Within DFT (PBEsol), MoAsBr (P-6m2, hexagonal) (remark: doubtful: it includes the strain energy of another functional's geometry) is found to have a ΔH_f of -0.06 eV per atom.
Within PBE+D3(BJ), AlGaInP3 (Cc, monoclinic) (remark: doubtful: it includes the strain energy of another functional's geometry) is found to have a ΔH_f of -0.41 eV per atom.
TiZrSn2O6 (P4mm, tetragonal) was studied in revTPSS (remark: doubtful: it includes the strain energy of another functional's geometry), where its ΔH_f equals -2.37 eV per atom.
Within SevenNet-0 (machine-learned potential), CoRhFe2 (Fm-3m, cubic) is found to have a ΔH_f of -0.06 eV per atom.
willemite-II trisilicon tetranitride was studied in DFT-LDA (remark: doubtful: it includes the strain energy of another functional's geometry), where its ΔH_f equals -1.43 eV per atom. Measurements on Si3N4 (β, P63) find a formation enthalpy of -827.8 kJ/mol, or -1.226 eV/atom.
Co12LaB6 (R-3m, rhombohedral) was studied in DFT (PBE), where its ΔH_f equals -0.35 eV per atom.
Within PET-OMAD-S (machine-learned potential), Zn2SrN2 (P-3m1, trigonal) is found to have a ΔH_f of -0.40 eV per atom.
Within DFT (PBE), a 2D form of WSSe is found to have a ΔH_f of -0.54 eV per atom.
Hf2SrBaO6 (P4/mmm, tetragonal) was studied in DFT (PBE), where its ΔH_f equals -3.32 eV per atom.
ScGaO3 (R32) was studied in DFT-LDA, where its ΔH_f equals -3.05 eV per atom.
B4AlNSb4 (R3m) was studied in PBEsol+D3(BJ) (remark: doubtful: it includes the strain energy of another functional's geometry), where its ΔH_f equals 0.16 eV per atom.
Within DFT (PBEsol), TaSbO5 (Amm2, orthorhombic) is found to have a ΔH_f of -2.05 eV per atom.
Cd3BN3 (P4/mmm, tetragonal) was studied in r2SCAN meta-GGA, where its ΔH_f equals 0.06 eV per atom.
ReMoS4 (P-6m2, hexagonal) was studied in DFT (PBE) (remark: doubtful: it includes the strain energy of another functional's geometry), where its ΔH_f equals -0.70 eV per atom.
Within PET-OMAD-S (machine-learned potential), YGaPb (P-62m) is found to have a ΔH_f of -0.44 eV per atom.
Within SCAN, Sn2YKO6 (Amm2, orthorhombic) (initial space group Amm2) is found to have a ΔH_f of -2.36 eV per atom.
Within DFT (PBE), Sb4GaAlAs6 (P3m1, trigonal) (remark: doubtful: it includes the strain energy of another functional's geometry) is found to have a ΔH_f of 0.00 eV per atom.
HgMg3S2Se2 (P3m1) was studied in DFT (PBE), where its ΔH_f equals -1.03 eV per atom.
Within WC, Cd2Nb2O7 (Fd-3m) is found to have a ΔH_f of -2.23 eV per atom.
half-Heusler PtHfGe was studied in PET-MAD-S 1.6 (machine-learned potential), where its ΔH_f equals -1.06 eV per atom.
Within PET-MAD-S 1.6 (machine-learned potential), Ga3Nb (I4/mmm, tetragonal) is found to have a ΔH_f of -0.35 eV per atom.
FeCdO2 (P4/mmm, tetragonal) was studied in DFT-LDA (remark: doubtful: it includes the strain energy of another functional's geometry), where its ΔH_f equals -1.06 eV per atom.
Within vdW-DF-cx, Ti3LiSe6 (P-3m1, trigonal) (remark: doubtful: it includes the strain energy of another functional's geometry) is found to have a ΔH_f of -1.21 eV per atom.
HfGe5N8 (R-3m, rhombohedral) was studied in r2SCAN meta-GGA (remark: doubtful: it includes the strain energy of another functional's geometry), where its ΔH_f equals -0.24 eV per atom.